First-principles data

HSE run on M-type gadolinium tantalate [C2/c] finished: calculated VBM–CBM gap = 5.73 eV
r2SCAN+rVV10 run on NaTlS3 [Cm] finished: calculated VBM–CBM gap = 1.33 eV